Formula	Case	Functional	Remark	Result
bare Mo(110)	reaction MoF6 → MoF5* + F* at a full inhibitor layer of butanethiol (bound by BuSH → C4H9S* + ½ H2; 5.9 per nm²), 1.54 nm² cell, gas at 10 Pa	transition-state theory on optB88-vdW//r2SCAN+rVV10	not checked against measurements; each molecule is taken to wait as the bound ion; from a constrained structure, not a true saddle; the adsorbed precursor is ionized, so this holds only at about one per cell; the inhibitors move aside, over an unknown barrier; the top may be a constrained point on the way into the layer; with estimated vibrations	lg(k/s⁻¹) for the reaction starting from the adsorbed state, 400 °C -0.5
a-SiO<sub>2</sub> with a surface OH coverage of 4.1 per nm²	reaction Ru(tmm)(CO)3 → Ru(tmm)(CO)2* + CO (Ru(tmm)(CO)3 = tricarbonyl(trimethylenemethane)ruthenium) at a full inhibitor layer of phenylphosphonic acid (bound by PhPO3H2 + OH* → PC6H6O3* + H2O; 3.4 per nm²), at a gas pressure of 10 Pa, in a 1.45 nm² simulation cell	transition-state theory on HSE06-D3(BJ)//r2SCAN+rVV10	not checked against measurements; from a constrained structure, not a true saddle; one patch of a glass that a learned potential made; the slab has a lower form; with estimated vibrations	lg(k/s⁻¹) for the reaction starting from the adsorbed state, 250 °C -50.4
a-HfO<sub>2</sub> with a surface OH coverage of 6.7 per nm²	reaction O-H* + HfCl4 → O-HfCl3* + HCl at a full inhibitor layer of pinacolborane (bound by HBpin + H* → BC6H12O2* + H2; 3.3 per nm²), at a gas pressure of 10 Pa, in a 1.19 nm² simulation cell	transition-state theory on optB88-vdW//r2SCAN+rVV10	not checked against measurements; from a constrained structure, not a true saddle; one patch of a glass that a learned potential made; the true top may be higher; with estimated vibrations	lg(k/s⁻¹) for the reaction starting from the adsorbed state, 250 °C -7.8
amorphous Si<sub>3</sub>N<sub>4</sub>, surface groups: 4.3 NH<sub>2</sub>/nm² + 4.3 NH/nm²	reaction Mo(CO)6 → MoC6O6(NH2)* (in which the surface's Si-N bond parts, with what it took from the surface in brackets) at a full inhibitor layer of octylphosphonic acid (bound by OctPO3H2 + NH2* → PC8H18O3* + NH3; 4.3 per nm²), less one molecule per cell,, at a gas pressure of 10 Pa, in a 1.16 nm² simulation cell	transition-state theory on ωB97M-V//r2SCAN+rVV10	not checked against measurements; from a constrained structure, not a true saddle; its edge-sharing tetrahedra may be unusually reactive; one patch of a glass that a learned potential made; the reference layer relaxed to a lower form; the slab has a lower form; with estimated vibrations	lg(k/s⁻¹) for the reaction starting from the adsorbed state, 250 °C -31.5
clean Ru(0001)	reaction [C2F3O2]* + HfCl4 → Cl* + [C2F3O2]HfCl3* at a full inhibitor layer of CF3COOH (bound by CF3COOH → C2O2F3* + ½ H2; 6.3 per nm²), less one molecule per cell,, at a gas pressure of 10 Pa, in a 1.57 nm² simulation cell	transition-state theory on rev-vdW-DF2//r2SCAN+rVV10	not checked against measurements; from a constrained structure, not a true saddle; the top may be a constrained point on the way into the layer; with estimated vibrations	lg(k/s⁻¹) for the reaction starting from the adsorbed state, 250 °C 0.3
clean Cu(111)	reaction Ru(tmm)(CO)3 → Ru(tmm)(CO)2* + CO* (Ru(tmm)(CO)3 = tricarbonyl(trimethylenemethane)ruthenium) at a full inhibitor layer of trichloro(propyl)silane (bound by Si(nPr)Cl3 → SiC3H7Cl2* + Cl*; 2.0 per nm²), at a gas pressure of 10 Pa, in a 1.48 nm² simulation cell	transition-state theory on rev-vdW-DF2//r2SCAN+rVV10	not checked against measurements; a spectator ligand has slipped on or left its metal; the inhibitors move aside, over an unknown barrier; with estimated vibrations	lg(k/s⁻¹) for the reaction starting from the adsorbed state, 250 °C -7.5; log10 of the back-reaction rate constant in s⁻¹ at 250 °C 11.9; log10(r<sub>fwd</sub> / s⁻¹) per site at 250 °C, reverse reaction neglected -17.4
bare (100) face of TiN	reaction Co(CO)3(NO) → Co(CO)3* + NO* at a full inhibitor layer of butanethiol (bound by BuSH → C4H9S* + ½ H2; 5.6 per nm²), at a gas pressure of 10 Pa, in a 1.78 nm² simulation cell	transition-state theory on optB88-vdW//r2SCAN+rVV10	not checked against measurements; from a constrained structure, not a true saddle; its electronic state is in doubt; other bonds change too; the inhibitors move aside, over an unknown barrier; the reference layer relaxed to a lower form; the top is only an upper limit; the top may be a constrained point on the way into the layer; with estimated vibrations	lg(k/s⁻¹) for the reaction starting from the adsorbed state, 250 °C -13.9
W(110), with half a layer of O in threefold hollows (2×1)	reaction [C6H5N]H* + Ru(EtCp)2 → [C6H5N]Ru(EtCp)* + EtCpH (Ru(EtCp)2 = bis(ethylcyclopentadienyl)ruthenium) at a full inhibitor layer of aniline (bound by aniline → C6H6N* + ½ H2; 3.5 per nm²), 1.70 nm² cell, gas at 10 Pa	transition-state theory on optB88-vdW//r2SCAN+rVV10	not checked against measurements; from a constrained structure, not a true saddle; with estimated vibrations	lg(k/s⁻¹) for the reaction starting from the adsorbed state, 250 °C -38.2
clean, unfunctionalized surface of amorphous Al<sub>2</sub>O<sub>3</sub>	reaction SiMe3(NMe2) → SiC4H12N* + CH3* (SiMe3(NMe2) = (dimethylamino)trimethylsilane), at a gas pressure of 10 Pa, in a 1.11 nm² simulation cell	transition-state theory on rev-vdW-DF2//r2SCAN+rVV10	this method missed its lab check on sticking probabilities; one patch of a glass that a learned potential made	lg(k/s⁻¹) for the reaction starting from the adsorbed state, 250 °C 2.2; log10 of the back-reaction rate constant in s⁻¹ at 250 °C -2.3; log10(r<sub>fwd</sub> / s⁻¹) per site at 250 °C, reverse reaction neglected 2.1